Within RPBE, a Ge dangling bond (backed by three Ge) near the interface of HfO2 on Ge(001) (0.7 Å into the Ge from interface 2, the lower (001) face of Ge against HfO2, total charge 0, reaction: Ge-H + H′2 → Ge-H′ + HH′) (remark: one path at one site in one model; an end point may not be fully relaxed; the path dips below its start; not checked against measurements) is found to have a ΔE_rxn of 0.00 eV.
oxygen vacancy (V_O) in the vicinity of the SiO2/Si(110) interface (2.6 Å into the amorphous SiO2 from interface 1, total charge 0, reaction: Si-Si + a free H atom → Si• + H-Si, or a bridge of H) was studied in RPBE (remark: one path at one site in one model; not checked against measurements), where its ΔE_rxn equals -0.98 eV.
Within hybrid DFT (HSE06), an As• site back-bonded to two Ga and one As, near the interface of Al2O3 grown on As-terminated GaAs(001) (1.6 Å into the GaAs from interface 2, the lower As-terminated (001) face of GaAs against Al2O3, total charge 0, reaction: As-H + H2O → As-OH + H2) (remark: one path at one site in one model; an end point may not be fully relaxed; the path dips below its start; not checked against measurements) is found to have a ΔE_rxn of 0.50 eV.
Within hybrid DFT (HSE06), a dangling bond on an As atom bonded to three Ga, near the HfO2–GaAs(110) interface (1.2 Å into the GaAs from interface 2, the lower (110) face of GaAs against HfO2, total charge 0, reaction: As• + H2O → As-OH + H) (remark: one path at one site in one model; the released atom ends up bonded, not free; an end point may not be fully relaxed; the end is hardly a minimum; the path dips below its start; not checked against measurements) is found to have a ΔE_rxn of 2.08 eV.
O vacancy near the amorphous Al2O3/amorphous SiO2 interface (5.2 Å into the amorphous Al2O3 from interface 1, total charge 0, reaction: among the atoms of the O vacancy + H2, a step that breaks Al-O, Al-H, Al-H, Al-O, Al-H and Al-O and forms Al-O, Al-O, Al-O and Al-H) was studied in DFT (r2SCAN) (remark: one path at one site in one model; the products have a lower arrangement; the end differs between HSE06 and r2SCAN; not checked against measurements), where its ΔE_rxn equals 0.62 eV.
near-interface oxygen vacancy in a-HfO2/a-SiO2, structural model 2 (1.8 Å into the amorphous HfO2 from interface 1, total charge 0, reaction: among the atoms of the O vacancy + H2, a step that breaks Hf-O, Hf-O, Hf-H, Hf-H, Hf-O and Hf-O and forms Hf-H, Hf-H, Hf-O and Hf-H) was studied in hybrid DFT (HSE06) (remark: one path at one site in one model; not checked against measurements), where its ΔE_rxn equals -0.79 eV.
the •Ge≡Ge3 defect near the SiO2/Ge(001) interface (1.1 Å into the Ge from interface 2, total charge 0, reaction: Ge• + H2O → Ge-OH + H) was studied in hybrid DFT (HSE06) (remark: one path at one site in one model; the released atom ends up bonded, not free; not checked against measurements), where its ΔE_rxn equals 1.20 eV.
Within hybrid DFT (HSE06), a regular Hf-O bond near the interface of orthorhombic Hf0.5Zr0.5O2(100) on amorphous SiO2 (0.2 Å into the orthorhombic Hf0.5Zr0.5O2 from interface 1, total charge 0, reaction: among the atoms of Hf-O + HF, a step that breaks Zr-O, Hf-O, Hf-O, Hf-O, Si-O and F-H and forms Zr-O, Hf-O, Hf-O, Si-F and O-H) (remark: one path at one site in one model; an end point may not be fully relaxed; the path dips below its end; not checked against measurements) is found to have a ΔE_rxn of -0.03 eV.
V_O near the SiO2/Si0.75Ge0.25(001) interface, Si0.75Ge0.25 strained to Si (2.0 Å into the amorphous SiO2 from interface 1, total charge 0, reaction: Si-Si + NH3 → Si-NH2 + H-Si) was studied in r²SCAN+rVV10 (remark: one path at one site in one model; an end point may not be fully relaxed; may include a change elsewhere in the stack; the path dips below its end; not checked against measurements), where its ΔE_rxn equals -0.12 eV.
an As dangling bond (backed by one Al, one Ga and one In) near the interface of Al₂O₃ on As-terminated In₀.₅Ga₀.₅As(001) (1.1 Å into the In0.5Ga0.5As from interface 1, the upper As-terminated (001) face of In0.5Ga0.5As against Al2O3, total charge 0, reaction: As-H + H′2 → As-H′ + HH′) was studied in r²SCAN+rVV10 (remark: one path at one site in one model; an end point may not be fully relaxed; the path dips below its end; not checked against measurements), where its ΔE_rxn equals 0.00 eV.
oxygen vacancy (V_O) in the vicinity of the Al2O3/Ge(001) interface (6.0 Å into the amorphous Al2O3 from interface 1, the upper (001) face of Ge against Al2O3, total charge +1, reaction: H in the O vacancy → the vacancy + H on a nearby anion) was studied in hybrid DFT (HSE06) (remark: one path at one site in one model; an end point may not be fully relaxed; the path dips below its start; the path dips below its end; not checked against measurements), where its ΔE_rxn equals 2.01 eV.
Within RPBE, a Si dangling bond (backed by one Ge, one O and one Si) near the interface of HfO2/SiO2 on Si0.75Ge0.25(001) strained to Si (0.6 Å into the Si0.75Ge0.25 from interface 1, the upper (001) face of Si0.75Ge0.25 against SiO2, total charge 0, reaction: Si-H + H2S → Si-SH + H2) (remark: one path at one site in one model; an end point may not be fully relaxed; the reactants have a lower arrangement; the products have a lower arrangement; not checked against measurements) is found to have a ΔE_rxn of 1.47 eV.
a regular Si-O bond near the interface of SiO2 on the polar faces of 4H-SiC (model 3) (0.2 Å into the amorphous SiO2 from interface 1, the Si face, (0001), of 4H-SiC against SiO2, total charge 0, reaction: Si-O + H2O → Si-OH + H-O) was studied in DFT (r2SCAN) (remark: one path at one site in one model; not checked against measurements), where its ΔE_rxn equals -0.20 eV.